According to HSE06@PBE, a (11-20) film of Cd2PCl (~9 Å thick, indexed on the ordered crystal's axes, outermost P replaced by Bi) has a conduction band minimum below the vacuum level of 3.78 eV.
At the PBE+D3(BJ) level, a neutral Te vacancy defect (Va_Te) (next to 3 Mo) in trigonal MoVS2Te2 (P3m1, no. 156) (24-atom supercell, elemental reference states) shows a formation energy E_f of 2.38 eV.
At the PET-OMat-S (machine-learned potential) level, trigonal TiNi3Al2 (P-3m1, no. 164) shows an E_f of -0.60 eV per atom.
At the PET-OMat-S (machine-learned potential) level, the (010) surface of PtPdGe2 (P21/m) (5.5 Å film) shows a surface formation energy of 1.00 J/m².